Within r2SCAN meta-GGA, Ru2ZrN (space group Cmmm) (remark: doubtful) is found to have an average band velocity magnitude at EF of 3.639 10⁵ m/s. Li6Au2IBr3 (space group C2) was studied in DFT (PBEsol), where its atomic volume equals 20.4 Å^3/atom. Within r2SCAN+rVV10, Ti2PdFeZn2In2 (space group P-4m2) (remark: doubtful) is found to have a near-Fermi-level density of states (DOS, window half-width ≈ 0.2 eV) of 0.334 states/eV per atom, a spin polarization P close to the Fermi level of -25.85 % and a maximum spin magnetic moment on a single atom of 2.497 Bohr magnetons. Within DFT-LDA, MoW5Ru2C2N2 (space group C2) is found to have a near-Fermi-level density of states (DOS, window half-width ≈ 0.4 eV) of 0.522 states/eV per atom. Within DFT-LDA, LaAg3Zn (space group Cm) is found to have a near-Fermi-level density of states (DOS, window half-width ≈ 0.2 eV) of 0.497 states/eV per atom. Within PET-OMAD-S (machine-learned potential), In2GaAs3 (space group Imm2) is found to have an average lattice thermal conductivity at 300 K of 12.93 W/mK and an orientation-averaged phonon thermal conductivity at 300 K for isotopically pure material of 12.96 W/mK. LaMnCo2 (space group R-3m) was studied in HSE06 hybrid DFT (remark: doubtful: it relaxed to a cell whose proportions differ from the given one's by over 8%), where its near-Fermi-level density of states (DOS, window half-width ≈ 0.2 eV) equals 0.544 states/eV per atom, its spin polarization P close to the Fermi level equals -41.48 % and its maximum spin magnetic moment on a single atom equals 4.321 Bohr magnetons. LaPd2Sn2 (space group C2/m) was studied in DFT (PBEsol), where its lowest q = 0 optical phonon frequency ν_opt (minus sign if imaginary) equals 61.05 cm⁻¹.